a C dangling bond with three Si neighbors and an added H atom near the polar 4H-SiC/SiO₂ interface (distance from interface 2 0.9 Å, within 4H-SiC, (0001̄) C-face in contact with SiO₂) was studied in HSE (remark: one site in one model; a lower structure may be missing; this method missed its lab check), where its binding energy (positive if bound) relative to interstitial H 7.0 Å into the 4H-SiC (Fermi level at the VBM of 4H-SiC) equals 2.75 eV, its binding energy (positive if bound) relative to interstitial H 7.0 Å into the 4H-SiC (Fermi level at mid-gap of 4H-SiC) equals 4.32 eV and its binding energy (positive if bound) relative to interstitial H 7.0 Å into the 4H-SiC (Fermi level at the CBM of 4H-SiC) equals 1.94 eV.